At the r2SCAN level, InGaZnO4 (R3m) doped with hafnium to 7.7×10²⁰ atoms/cm³ (6.25% of the indium sites) (crystal with Ga and Zn in separate layers, periodic array of neutral dopants, at the undoped r2SCAN lattice, site symmetry 3m, no spin-orbit coupling) (remark: the same calculation in HSE06 missed its lab check; another form is close in energy, and other methods may prefer it) shows a Fermi level relative to the valence band maximum of 2.744 eV, an increase in the optical absorption threshold energy of 1.004 eV, a m*_opt (electrons) of 0.397 m_0 and a bare plasma energy of 1.63 eV.